Calculated properties

Au at the coincidence interface of Mo(001) with TiN(001), one solute atom per 0.79 nm², matched at 8:9 surface cells, rotated by 45°, TiN strained by -0.7% and -0.7% by GGA-PBEsol (remark: the same calculation in r2SCAN missed its lab check; an idealized interface, with no sites tried inside the TiN) -> Rice-Wang strengthening energy per solute atom (positive = strengthening, negative = embrittling), solute remaining on the Mo surface 0.32 eV
anion-doped polar o-ZrO2 with 3.12% of the anion sites occupied by N and 1.56% of the O sites vacant as charge compensation, sharing the in-plane lattice of the polar phase's (001) film at +2% biaxial strain, in the orientation where its own energy is lowest, Zr32O61N2 computational cell by HSE06 on r2SCAN+rVV10 geometries (remark: not checked against measurements) -> theoretical E_gap (counting any defect levels) 4.64 eV
Ga vacancy near the interface of an Al2SiO5 layer on a GaN(0001) substrate, 3.5 Å deep in GaN, interface 1, Ga-face (0001) GaN/Al2SiO5 by HSE (remark: one site in one model; a metastable level; this method missed its lab check) -> defect transition level (0/-1) above E_V of GaN 1.53 eV, defect transition level (-1/-2) above E_V of GaN 1.87 eV
amorphous In-Ga-Zn-O (In:Ga:Zn = 1:2:1), O atom (bonded to 2 Ga and 1 Zn; to 2 Ga and 2 Zn without the defect; 2.73 Å from the defect) at an O vacancy holding two H (charge +2; as one H on metal and a hydroxyl; the missing O was bonded to 2 Ga and 1 Zn; nearest metals Ga at 1.6 Å, Zn at 2.7 Å, Ga at 2.8 Å, Ga at 2.8 Å and Ga at 3.1 Å) by r²SCAN (remark: not checked against measurements; a learned potential made the glass; without the cell's charged background, about 0.2 eV higher per unit of positive charge; with the core hole its sign may differ) -> O 1s binding energy shift in the initial-state approximation, relative to the O mean in the pristine film 0.09 eV, initial-state O 1s core-level binding energy shift relative to the same atom in the defect-free structure -0.25 eV
amorphous In-Zn oxide (In:Zn = 1:2), O atom (bonded to 2 In and 2 Zn; 2.78 Å from the defect) at an O vacancy holding one H (charge -1; as H on metal; the missing O was bonded to 2 In and 2 Zn; nearest metals In at 1.9 Å, Zn at 2.1 Å, Zn at 2.1 Å, In at 2.2 Å and Zn at 3.5 Å) by HSE06 on r2SCAN geometries (remark: such values missed their lab check; a learned potential made the glass; it may ionize in a larger cell; metals trap two of the electrons, and in HSE06 such forms are almost never as stable as charge +1) -> ¹⁷O quadrupole coupling constant (C_Q) 4.13 MHz
Cu diffusion along the (20-21)[1-210] symmetric tilt grain boundary in hcp Ru by RPBE (remark: the same calculation in r2SCAN missed its lab check) -> energy of Cu in the substitutional position above its ground-state configuration there 0.00 eV, energy of the Cu_Ru–v_Ru pair above the most favourable Cu configuration there 1.69 eV
bare (111) face of Cu2O, surface Cu atom (bonded to 2 O, and to Si of the adsorbate; 0.3 Å below the adsorbate-free surface's top heavy atom) beside reacted Si2H6 (split into SiH3 (on Cu and O) and SiH3 (on Cu)), areal coverage of 0.81 per square nanometer by r2SCAN on r2SCAN+rVV10 geometries (remark: another termination may be more stable; the surface is metastable, as it has a lower form; includes a rearrangement of the slab; other products may be lower) -> ground-state partial charge on Cu from Bader analysis 0.46 e, atoms-in-molecules (AIM) charge on Cu with the core vacancy present and its charge counted 1.00 e
Si-terminated C49-TiSi2(021) slab with N in a subsurface interstitial position, axes a < c < b, the most weakly bound atom of an adsorbed layer of 4.9 N atoms/nm² (4 per cell), with the others left on the surface, most stable site up to 2.37 Å deep by rev-vdW-DF2 (remark: the real surface would probably be partly covered by its own adatoms) -> maximum host displacement Δr_max due to all N atoms in the cell 1.20 Å, total host strain energy E_strain from all N atoms in the cell 2.12 eV
reaction Zr(CH3)Cp2* → ZrCp2* + CH3* on Si-terminated ZrSi2(021) (axes c < a < b) by r2SCAN+rVV10//rev-vdW-DF2 (remark: this method puts whole depositions too far uphill) -> reaction energy for separately adsorbed reactants and products -1.20 eV
non-crystalline SiO2 carrying 4.1 OH per nm² of surface, O atom (in ClOP; bonded to P; accepting 2 H bonds from O) of the adsorbed product of the step O-H* + O-POCl2* → (O)2POCl* + HCl (earlier: POCl3 binds at O-H and loses Cl as HCl), areal coverage of 0.69 per square nanometer by r2SCAN ΔSCF on r2SCAN+rVV10 geometries (remark: its lab check passed, but had no case like this; one small patch, and a learned potential made the glass; the surface is metastable, as it has a lower form; the product may have lower forms) -> binding energy E_b of the oxygen 1s level with respect to the vacuum level of the surface without adsorbates (calibrated to one measured line) 537.71 eV, O 1s relative binding energy (substrate line set to zero) -0.49 eV, O 1s XPS shift due to initial-state effects, measured from the substrate's own peak -0.49 eV, final-state contribution to the O 1s core-level shift relative to the substrate peak 0.00 eV
Sn-doped m-ZrO2 (P21/c), 6.25 cat% Sn, coherent with the (001) plane of the polar phase at -2% biaxial strain, in its own most stable orientation, one SQS supercell (Zr30Sn2O64) by r2SCAN+rVV10 (remark: not checked against measurements) -> direction-averaged clamped-strain static permittivity 18.7, strain-clamped static relative permittivity normal to the film, longest cell axis out of plane and unique twofold axis in plane 16.0, ⟨ε_∞⟩ 4.89, lowest principal clamped static permittivity ε^S 15.7, intermediate principal low-frequency dielectric constant at constant strain, ionic plus electronic 19.7, highest principal component of the static clamped-strain permittivity 20.8
bilayer of BiTeCl (Te-Bi-Cl from the bottom) on BiTeCl (Cl-Bi-Te from the bottom) in AcB AcB stacking, stacking listed bottom to top, anions in uppercase by rev-vdW-DF2 (remark: not checked against measurements) -> interlayer shear mode frequency in the rigid-layer approximation 16.3 cm⁻¹, rigid-layer compressional mode frequency 23.2 cm⁻¹
aqueous-phase conversion of [Ge(C2O4)(OH)4]²⁻ to [Ge(C2O4)2(OH)2]²⁻ with uptake of one C2H2O4 and release of 2 H2O, ligand, in any protonation state: oxalate by PBE0-D3(BJ)/SMD//B3LYP-D4 with no outer waters (remark: not checked against measurements, and ωB97M-V/SMD's mean absolute error on binding constants is 9.3 log units) -> logarithmic equilibrium constant log K at 25 °C 17.5
cation–anion codoped Pca2₁ Hf0.5Zr0.5O2 (La on 3.12% of cation sites, F on 1.56% of anion sites), σ = 0, Zr16Hf15LaO63F SQS (one configuration), lowest path found for P reversal of 32 f.u., no constraint on the path by LDA (remark: not checked against measurements) -> energy barrier for polarization reversal 50.8 meV per formula unit
gas-phase oxidative addition of H2S to Ru(CO)4 to form RuH(SH)(CO)4 by r2SCAN-D4//ωB97X-D3(BJ) (remark: the same calculation in ωB97M-V missed its lab check on transition metals' reaction enthalpies) -> 298 K reaction enthalpy -113.1 kJ/mol
sapphire (aluminium oxide), Zn_Al–H_i pair, charge -1, spin 1/2, about C3 symmetry, nucleus: O with 3 Al at 1.81 to 1.91 Å and 1 Zn at 1.99 Å, 2.11 Å from the atom with the most spin, mean of 3 alike by HSE (remark: this charge is never the stable one) -> site-projected net spin of p character (PAW sphere) 0.048 electrons
gas-phase ligand-exchange intermediate (reactants TaHF4 + BH3, products TaH2F3 + BH2F), total spin 0, having both the existing and the new bonds by ωB97X-D3(BJ) -> d(B–F) for the bond formed by the reaction 1.52 Å, Mayer bond order of the B–F bond formed in the reaction 0.60
hexagonal gallium mononitride, Ru_i, charge +1, spin 1/2, about Cs symmetry, nucleus: Ga with 4 N at 1.94 to 1.95 Å, 4.12 Å from the atom with the most spin, mean of 2 alike by PBEsol on HSE06 geometries (remark: this charge is never the stable one; the isotropic part lacks core polarization) -> gallium-69 contact hyperfine constant 26.4 MHz, ⁶⁹Ga anisotropic hyperfine parameter b (A∥ = a + 2b) 0.97 MHz
Ge(110) bearing one H per top Ge atom, following adsorption of 1.5 HCl per nm², removal of one surface atom as GeH3(g), 1.36 nm² supercell by rev-vdW-DF2//r2SCAN+rVV10 (remark: not checked against measurements; a rebuilt layer, which a real surface needn't reach; an upper bound) -> ΔE_removal at the most favorable site found, with any ligands drawn from the surface 2.69 eV
monoclinic hafnium dioxide, Nb_Hf–V_O pair, charge -2, spin 1/2, on the O site with 4 Hf at a mean 2.20 Å, about C1 symmetry, nucleus: Hf with 6 O at 2.01 to 2.31 Å, 3.1 Å from the atom with the most spin by PBEsol on HSE06 geometries -> Voronoi atomic spin population ρ 0.000 electrons
Si–N bond cleavage in Si(CH2SiH3)(OH)2-NHSiH3 (a cluster model of SiCN) by H2PO4⁻ in aqueous solution, extra explicit waters: 3, etchant: 1 M, mechanism: associative by ωB97M-V/SMD//B3LYP-D4 (remark: this method missed its lab check; in ωB97M-V/SMD it lies below a neighboring minimum, so is no barrier from that side) -> free energy of the second transition state (Si–N bond breaking) relative to the isolated reactants at 25 °C 7.3 kJ/mol
(10-10)-oriented LaCl3 surface, ligand transfer Cl* + Sn(acac)2 → acac* + SnCl(acac), which hands acac to a top La atom (originally bonded to 8 Cl), 1.96 nm² supercell by RPBE//r2SCAN+rVV10 (remark: r2SCAN+rVV10 missed its lab check on barriers; a more strongly bound state lies off this path) -> overall barrier including desorption (largest rise from any state to a later one) 0.61 eV
beta-gallia, S_O, charge state +2, 3-fold coordinated O site, C1 symmetry by RPBE at r2SCAN's lattice -> bond length r(S–O) in the defect centre 1.708 Å
2D Ge2SSe (SnS prototype), top Ge+S, bottom Ge+Se, optimized after seeding polar displacements by HSE06 on r2SCAN+rVV10 geometries (remark: not checked against measurements; another form is lower than the polar one) -> in-plane P_2D 520 pC/m, electrostatic potential difference (top vacuum minus bottom vacuum) 0.013 V, cation effective charge over the full polar displacement 4.2 e